Simulation summary

Calculations on HfSnK2Se4 in Cmmm, No. 65 (ordered, space group P2/m, 62% unlike pairs) with LDA (remark: doubtful: it includes the strain energy of another functional's geometry) yield an energy relative to the P2/m order with 46% unlike pairs of 261.1 meV/atom.